* H abstraction from CH3CH2OH* to give CH3CH2O* and H* on Ru(0001) bearing 1.3 PhEt per nm², 1.59 nm² cell, PhEt: ethylbenzene: r2SCAN+rVV10//rev-vdW-DF2 (remark: the same calculation in rev-vdW-DF2 missed its lab check on clean surfaces' barriers) energy barrier for the surface reaction from the adsorbed initial state 0.72 eV, reverse activation energy relative to the separately adsorbed products 1.46 eV
* reaction Ru(CH3C(CH)C(CH2)CH3)(CO)3* → Ru(CO)3* + CH3C(CH)C(CH2)CH3* on Ru/Si-terminated CsCl-type RuSi(110): RPBE//rev-vdW-DF2 (remark: the barrier may be too low, as DFT didn't follow the whole path) energy barrier for the surface reaction from the adsorbed initial state 0.23 eV
* CHCO(a) → CH(a) + CO(a) on the rhodium (211) surface: optB88-vdW//rev-vdW-DF2 (remark: the same calculation in rev-vdW-DF2 missed its lab check) energy barrier for the surface reaction from the adsorbed initial state 0.64 eV
* reaction Mo(N(CH3)2)2* → Mo(CH3NCH2)(N(CH3)2)* + H* on Si-terminated tetragonal MoSi2(112): r2SCAN+rVV10//rev-vdW-DF2 (remark: the same calculation in rev-vdW-DF2 missed its lab check; the barrier may be too low, as DFT didn't follow the whole path) energy barrier for the surface reaction from the adsorbed initial state 0.71 eV
* the reaction CH3CH2CHC* → CH3CHCHC* + H* on Ni/Si-terminated NiSi(111): r2SCAN+rVV10//rev-vdW-DF2 (remark: the same calculation in rev-vdW-DF2 missed its lab check) energy barrier for the surface reaction from the adsorbed initial state 1.27 eV
* RhF4_ad → RhF3_ad + F_ad on RhSi(011) (MnP-type, Si-terminated, axes b < a < c): rev-vdW-DF2 (remark: this method missed its lab check; the saddle is mainly another motion than the bond's breaking; further bonds break past the saddle) energy barrier for the surface reaction from the adsorbed initial state 0.04 eV
* the reaction cyclo[CH(SiCl2)CHCHCHCH]* → (Cp)* + SiCl2* on Si-terminated Mo3Si(110): rev-vdW-DF2 (remark: this method missed its lab check; the barrier may be far too high, as the path may not begin at the reactant's lowest pose) energy barrier for the surface reaction from the adsorbed initial state 1.00 eV
* CCN(ads) → C2(ads) + N(ads) on CoSi(100) with mixed Co/Si termination: rev-vdW-DF2 (remark: this method missed its lab check) energy barrier for the surface reaction from the adsorbed initial state 1.36 eV
* the reaction cyclo[C(CH3)CH2CH2CHCH]* → MeCpH* + H* on Pt(111), MeCpH: 1-methylcyclopentadiene: rev-vdW-DF2 (remark: this method missed its lab check) energy barrier for the surface reaction from the adsorbed initial state 0.69 eV
* the reaction CH2CH* → C2H2* + H* on Hf/N-terminated HfN(100): optB88-vdW//rev-vdW-DF2 (remark: the same calculation in rev-vdW-DF2 missed its lab check; the program warned about an electronic state) energy barrier for the surface reaction from the adsorbed initial state 0.97 eV
* surface decomposition of SiHCl* to SiH* + Cl* on the Si termination of NbSi2(10-12): rev-vdW-DF2 (remark: this method missed its lab check; the saddle is mainly another motion than the bond's breaking) energy barrier for the surface reaction from the adsorbed initial state 0.37 eV
* CH3C(N)(O)N* dissociation to CH3C(N)N* + O* at the (111) surface of copper: rev-vdW-DF2 (remark: this method missed its lab check) energy barrier for the surface reaction from the adsorbed initial state 0.15 eV
* the reaction CH3CH(C)NCHCNCCH2* → CH3CH(C)NCHCNCCH* + H* on Ni(111): rev-vdW-DF2 (remark: this method missed its lab check; close to its periodic image, so may depend on the cell's size) energy barrier for the surface reaction from the adsorbed initial state 0.64 eV
* reaction Rh(CH3CH(CH2)CH3)F* → Rh(CH3CH(CH2)CH3)* + F* on Al/Rh-terminated RhAl(110): rev-vdW-DF2 (remark: this method missed its lab check) energy barrier for the surface reaction from the adsorbed initial state 0.22 eV
* surface decomposition of CH3CH(CH2)CH3* to CH3C(CH2)CH3* + H* on the Al termination of Al3Ta(110): RPBE//rev-vdW-DF2 energy barrier for the surface reaction from the adsorbed initial state 1.02 eV
* the reaction TiCl2* → TiCl* + Cl* on Al-terminated Al3Ti(110): r2SCAN+rVV10//rev-vdW-DF2 (remark: the same calculation in rev-vdW-DF2 missed its lab check) energy barrier for the surface reaction from the adsorbed initial state 0.79 eV
* the reaction CH3NCCH2* → CH2CNCH2* + H* on Al-terminated RuAl(100): RPBE//rev-vdW-DF2 (remark: the barrier may be too low, as DFT didn't follow the whole path) energy barrier for the surface reaction from the adsorbed initial state 1.00 eV, saddle-point energy with respect to the gaseous reactant -0.61 eV
* the reaction cyclo[CH(SiCl3)CHCHCHCH]* → cyclo[CH(SiCl2)CHCHCHCH]* + Cl* on Si-terminated C54-TiSi2(111): rev-vdW-DF2 (remark: this method missed its lab check) energy barrier for the surface reaction from the adsorbed initial state 0.98 eV, saddle-point energy with respect to the gaseous reactant 0.20 eV
* CHC* → CH* + C* on Si-terminated NiSi2(111): RPBE//rev-vdW-DF2 (remark: the surface itself rearranges) energy barrier for the surface reaction from the adsorbed initial state 2.41 eV
* the reaction Ir(CH2CHCH2)* → Ir(CH2CHCH)* + H* on Si-terminated IrSi(011) (axes b < a < c): RPBE//rev-vdW-DF2 (remark: the barrier may be too low, as DFT didn't follow the whole path) energy barrier for the surface reaction from the adsorbed initial state 1.62 eV
* the reaction CH2CC(O)CCHCHC* → CHCC(O)CCHCHC* + H* on Ir(111): rev-vdW-DF2 (remark: this method missed its lab check) energy barrier for the surface reaction from the adsorbed initial state 0.45 eV
* CH3CCHC* dissociation to CH2CCHC* + H* at the (0001) surface of cobalt: optB88-vdW//rev-vdW-DF2 (remark: the same calculation in rev-vdW-DF2 missed its lab check) energy barrier for the surface reaction from the adsorbed initial state 0.52 eV
* fragmentation of adsorbed Ta(CO)4 into Ta(CO)3 and CO adspecies on Si-terminated TaSi2(10-12): optB88-vdW//rev-vdW-DF2 (remark: the same calculation in rev-vdW-DF2 missed its lab check; the surface itself rearranges; the barrier may be too low, as DFT didn't follow the whole path) energy barrier for the surface reaction from the adsorbed initial state 0.27 eV
* dissociation of adsorbed CH3C into adsorbed CH3 and adsorbed C on the Si-terminated (112) surface of tetragonal WSi2: RPBE//rev-vdW-DF2 energy barrier for the surface reaction from the adsorbed initial state 2.28 eV